{"formula": "AuRb2As", "sg": "Cmcm, No. 63", "xc": "evGW0@r²SCAN", "calculated VBM–CBM gap [eV]": 1.90}
{"formula": "Cu3N", "sg": "P6_322, No. 182", "xc": "MACE-MPA-0 (machine-learned potential)", "E_form [eV/atom]": 0.35, "lab value": "Cu3N (D0_9, Pm-3m): formation enthalpy 74.4 kJ/mol, or 0.193 eV/atom (298.15 K)"}
{"formula": "AgMgLa", "sg": "I4/mmm, No. 139", "xc": "r2SCAN", "intrinsic resistivity at 300 K [micro-ohm cm]": 76.2}
{"formula": "ordered Ba0.5Sr0.5PdAs", "sg": "P-3m1, No. 164", "xc": "MACE-MPA-0 (machine-learned potential)", "cell volume per atom [A^3/atom]": 25.2}
{"formula": "CdLi2SiSe4", "sg": "I-4, No. 82", "case": "-0.8% uniaxial strain along [100]", "xc": "PBEsol", "remark": "without LO-TO splitting", "highest-frequency Γ mode without LO–TO splitting [cm^-1]": 408}
{"formula": "Zn4TiSc3", "sg": "P4/mmm, No. 123", "xc": "PBEsol+DMFT", "calculated VBM–CBM gap [eV]": 0.00}
{"formula": "LiIrO2", "sg": "R-3m", "xc": "BEEF-vdW", "cell volume per atom [A^3/atom]": 10.2}
{"formula": "Ba2SrO3", "sg": "Immm", "xc": "r2SCAN", "me* [m₀]": 0.51}
{"formula": "HfGe2", "sg": "Fddd, No. 70", "xc": "r²SCAN+SOC", "DOS near EF (about ±0.2 eV) [states/eV per atom]": 0.323}
{"formula": "MgHfGa6", "sg": "P4/mmm", "xc": "PBEsol", "E_form [eV/atom]": -0.24}
{"formula": "Ni2NbCd", "sg": "P4/mmm, No. 123", "xc": "BEEF-vdW", "remark": "without LO-TO splitting", "highest-frequency Γ mode without LO–TO splitting [cm^-1]": 234}
{"formula": "η-Ti3N2", "sg": "R-3m, No. 166", "case": "at 20 GPa", "xc": "PBEsol", "DOS near EF (about ±0.2 eV) [states/eV per atom]": 0.468}
{"formula": "AuN2Te", "sg": "P-1, No. 2", "xc": "optB88-vdW", "E_form [eV/atom]": -0.03}
{"formula": "NbS2", "sg": "C2/m, No. 12", "xc": "rVV10", "cell volume per atom [A^3/atom]": 19.9}
{"formula": "Mo2W5Nb", "sg": "I4/mmm, No. 139", "xc": "r2SCAN", "cell volume per atom [A^3/atom]": 16.1}
{"formula": "ZnCuY2P2O2", "sg": "P-4m2, No. 115", "case": "on the lattice of Y2CuZnAs2O2", "xc": "MACE-MPA-0 (machine-learned potential)", "lowest zone-center optical phonon frequency (negative if imaginary) [cm^-1]": 28.98}
{"formula": "ordered Ga2.5In1.5N3As", "sg": "P3m1, No. 156", "xc": "WC", "DOS near EF (about ±0.4 eV) [states/eV per atom]": 0.107}
{"formula": "Ca2AuZn6", "sg": "P-3m1", "xc": "SOGGA", "cell volume per atom [A^3/atom]": 17.8}
{"formula": "ordered YBr2I0.5Cl0.5", "sg": "Cm, No. 8", "xc": "rVV10", "lowest zone-center optical phonon frequency (negative if imaginary) [cm^-1]": 40.40}
{"formula": "NaKO", "sg": "R3m", "xc": "PBEsol", "stiffness matrix element C33 [GPa]": 34.85, "stiffness matrix element C44 [GPa]": 15.31, "polycrystalline Poisson's ratio ν (Hill average)": 0.269, "longitudinal wave velocity of the polycrystalline aggregate [km s⁻¹]": 4.803, "vt (polycrystal) [km s⁻¹]": 2.700, "Debye temperature (elastic) [K]": 335.8}
{"formula": "AlB6N4P3", "sg": "R3m, No. 160", "case": "-1.5% biaxial strain in the (0001) plane", "xc": "vdW-DF-cx", "DOS near EF (about ±0.4 eV) [states/eV per atom]": 0.052}
{"formula": "AuCaSi2", "sg": "P6_3/mmc, No. 194", "xc": "HSE06", "calculated VBM–CBM gap [eV]": 0.00}
{"formula": "ordered Mg0.5Zn0.5O", "sg": "R3m, No. 160", "case": "at 5 GPa", "xc": "LAK", "cell volume per atom [A^3/atom]": 11.7}
{"formula": "Cs2Rb2Mg3CdP4", "sg": "Fmm2", "xc": "r2SCAN", "calculated density [g/cm³]": 3.649, "average nearest-neighbor distance ⟨dNN⟩ [Å]": 2.940, "lattice constant a [Å]": 9.006, "b [Å]": 9.011, "unit cell dimension c [Å]": 16.73, "mean Mg–neighbor distance (4 nearest neighbors) [Å]": 2.651}
{"formula": "W4Nb2TaMo", "sg": "C2/m, No. 12", "xc": "PBEsol", "cell volume per atom [A^3/atom]": 16.2}
{"formula": "CuTi2Ge", "sg": "P4/mmm, No. 123", "case": "-0.5% biaxial strain in the (001) plane", "xc": "optB88-vdW", "cell volume per atom [A^3/atom]": 14.8}
{"formula": "NaTlFe2O4", "sg": "C2", "xc": "r2SCAN", "remark": "doubtful: it relaxed to a cell whose proportions differ from the given one's by over 8%; without LO-TO splitting", "highest-frequency Γ mode without LO–TO splitting [cm^-1]": 649}
{"formula": "Ti2HfC2", "sg": "R-3m, No. 166", "xc": "LAK", "remark": "doubtful: it includes the strain energy of another functional's geometry", "E_form [eV/atom]": -0.82}
{"formula": "ottemannite (Sn2S3)", "case": "+1.5% uniaxial strain along [010]", "xc": "PET-MAD-S 1.6 (machine-learned potential)", "lowest zone-center optical phonon frequency (negative if imaginary) [cm^-1]": 29.75}
{"formula": "NaCsSe", "sg": "P4_2/mmc, No. 131", "xc": "PBEsol", "me* [m₀]": 0.29}
{"formula": "AlAgS2", "sg": "R3m, No. 160", "xc": "HSE06", "remark": "doubtful: it includes the strain energy of another functional's geometry", "energy per atom referenced to the R-3m structure [meV atom⁻¹]": 33.67}
{"formula": "Zn2MgSe3", "sg": "Cmc2_1, No. 36", "xc": "PBEsol", "me* [m₀]": 0.13}